Simulation summary

When a magnesium-on-boron substitution in Al7BN8 [Cm, monoclinic] (alloy with ordered site occupancies) is calculated with DFT-r2SCAN, the distance from the Mg atom to its nearest neighbour, N (charge 0) is 2.02 Å, the displacement of the Mg atom from the lattice site (charge 0) is 0.18 Å, the distance from the Mg atom to its nearest neighbour, N (charge -1) is 2.05 Å and the displacement of the Mg atom from the lattice site (charge -1) is 0.11 Å.
We ran DD-RSH-CAM on a magnesium interstitial in h-BN [P6_3/mmc, hexagonal] and found that its distance from the Mg atom to its nearest neighbour, N (charge +2) is 2.23 Å, its distance from the Mg atom to its nearest neighbour, B (charge +1) is 2.18 Å and its distance from the Mg atom to its nearest neighbour, B (charge 0) is 2.12 Å.
We ran DD-RSH-CAM on a magnesium-on-gallium substitution in ordered Ga0.125Al0.875N [Cm, monoclinic] (alloy with ordered site occupancies) and found that its distance from the Mg atom to its nearest neighbour, N (charge 0) is 1.98 Å, its displacement of the Mg atom from the lattice site (charge 0) is 0.13 Å, its distance from the Mg atom to its nearest neighbour, N (charge -1) is 2.02 Å and its displacement of the Mg atom from the lattice site (charge -1) is 0.02 Å.
When a magnesium-on-aluminum substitution in ordered Sc0.125Al0.875N [Cm, monoclinic] (ordered alloy, Wyckoff position 2a, coordinated by 4 N at an average distance of 1.91 Å) is calculated with DD-RSH-CAM, the distance from the Mg atom to its nearest neighbour, N (charge +1) is 1.99 Å, the displacement of the Mg atom from the lattice site (charge +1) is 0.46 Å, the distance from the Mg atom to its nearest neighbour, N (charge 0) is 2.01 Å and the displacement of the Mg atom from the lattice site (charge 0) is 0.14 Å.
We ran DFT-HSE06 on interstitial Mg in Si2CN4 [Aea2] and found that its distance from the Mg atom to its nearest neighbour, N (charge +2) is 2.14 Å, its distance from the Mg atom to its nearest neighbour, N (charge +1) is 2.04 Å and its distance from the Mg atom to its nearest neighbour, N (charge 0) is 2.02 Å.
When Mg on Si's site in alpha-Si3N4 [P31c] (on the 6c site with 4 N neighbours at a mean 1.73 Å) is calculated with DFT-r2SCAN, the distance from the Mg atom to its nearest neighbour, N (charge -1) is 1.90 Å, the displacement of the Mg atom from the lattice site (charge -1) is 0.05 Å, the distance from the Mg atom to its nearest neighbour, N (charge -2) is 1.92 Å and the displacement of the Mg atom from the lattice site (charge -2) is 0.04 Å.
We ran DD-RSH-CAM on a magnesium-on-indium substitution in wurtzite InN [P6_3mc, hexagonal] (remark: this charge state isn't settled) and found that its distance from the Mg atom to its nearest neighbour, N (charge 0) is 2.10 Å, its displacement of the Mg atom from the lattice site (charge 0) is 0.01 Å, its distance from the Mg atom to its nearest neighbour, N (charge -1) is 2.10 Å and its displacement of the Mg atom from the lattice site (charge -1) is 0.01 Å.